Simulation summary

When acid hydrolysis of the Si–O bond in the SiO2 cluster model Si(OH)2F-OSi(OH)3 by aqueous H3O⁺ (4 added explicit waters, c(etchant) = 1 mol/L, along the associative path) is calculated with ωB97M-V/C-PCM//B3LYP-D4 (remark: this method missed its lab check; probably too high, as the hydronium must stay beside the bond), the ΔG of the product complex vs. separated reactants (25 °C) is 47.0 kJ mol⁻¹.
We ran LC-ωPBE-D3(BJ)/SMD//B3LYP-D4 on F⁻ attack on a Ge(OH)3-OGe(OH)3 cluster representing GeO2 with Ge–O bond rupture in aqueous medium (4 added explicit waters, c(etchant) = 1 mol/L, along the associative path) (remark: this method missed its lab check) and found that its ΔG of the product complex vs. separated reactants (25 °C) is 7.4 kJ mol⁻¹.
We ran ωB97M-V/C-PCM//B3LYP-D4 on the oxidation of Si(GeH3)(SiH3)(OH)–GeH3 (SiGe model cluster) at the Si–Ge bond by CH3COOOH(aq) (3 additional explicit water molecules, 1 M etchant, stepwise oxidation) (remark: this method missed its lab check; a structure keeps a stray imaginary mode) and found that its ΔG of the product complex vs. separated reactants (25 °C) is -427.1 kJ mol⁻¹.
When the Si–C bond-breaking reaction of SiF3-CH2Si(OH)3 (a cluster modeling SiC or SiCO) with HF2⁻ in water (3 added explicit waters, c(etchant) = 1 mol/L, along the associative path) is calculated with PBE0-D3(BJ)/SMD//B3LYP-D4 (remark: this method missed its lab check), the ΔG of the product complex vs. separated reactants (25 °C) is -120.0 kJ mol⁻¹.